Calculated properties

α-cristobalite SiO2(101) surface with 4.9 single silanol groups per nm², band of the Si-O stretch of O bonded to Hf and Si (mixed with the Hf-O stretch of O bonded to Hf and Si; one mode per cell) at the reacting site after the step O-HfBr3* + H2S → O-HfBr2(SH)* + HBr (earlier: HfBr4 binds at O-H and loses Br as HBr), 1.6 nm² supercell
functional: PBEsol
remark: the product may have lower forms
mean length of the stretching bonds: 1.627 Å

gas-phase ion-pair formation e⁻ + Hf(allyl)(NMe2)3 → Hf(NMe2)3⁺ + allyl⁻ + e⁻
functional: r2SCAN-D4//ωB97X-D3(BJ)
remark: not checked against measurements
thermochemical threshold energy at 0 K: 7.66 eV

4H-SiC, Si vacancy defect paired with a substitutional S impurity at the C site, 4H polytype, charge state -2, point group Cs
functional: PBEsol at r2SCAN's lattice
mean distance from S to 3 Si neighbours (for the defect's S): 2.194 Å

titanium boride TiB2 in P6/mmm, Cl at an interstitial site, at 1 bar Cl2, assuming no compound formation
functional: r2SCAN
remark: not checked against measurements
log10 of the solubility in Cl atoms per host atom (100 °C): -168.6
log10 of the solubility in Cl atoms per host atom (400 °C): -95.8
log10 of the solubility in Cl atoms per host atom (800 °C): -62.0

AlN in the flat-layer P6_3/mmc-type hexagonal structure (planarity imposed), with Ca on 16.7% and Ti on 16.7% of cation sites, lattice-matched in plane to wurtzite (0001), biaxially strained by +1%, one SQS supercell (Al32Ca8Ti8N48)
functional: r2SCAN+rVV10
remark: not checked against measurements
lattice constant a: 3.282 Å
lattice constant c: 4.497 Å

beta-Si3N4, H at an interstitial site paired with a Si-on-N antisite defect, N site type: 3 × Si at mean 1.74 Å, spin polarization 1 μB at q = -1 and 0 μB at q = -2, metastable minimum used for q = -1
functional: DD-r2SCAN
remark: one charge is never the lowest (negative U); the pair isn't bound at some charges; such values missed their lab check
emission width at 0 K (electron capture at charge -1): 0.64 eV
emission width at 0 K (hole capture at charge -2): 0.53 eV

gas-phase dissociative ionization e⁻ + PMe2(NEtMe) → PMe2⁺ + NEtMe + 2 e⁻
functional: CCSD(T)//ωB97X-D3(BJ)
remark: not checked against measurements
thermochemical threshold energy at 0 K: 10.93 eV

cubic ZnTe, Mn at an interstitial site, Δμi = 0 for all elements, relative to the elemental phases
functional: rev-vdW-DF2 with HSE06 band edges
remark: a lower state may be missing; the guest may have taken a host atom's site; not checked against measurements
formation energy with Fermi level in mid gap: 2.10 eV
most stable charge with Fermi level in mid gap: 1 e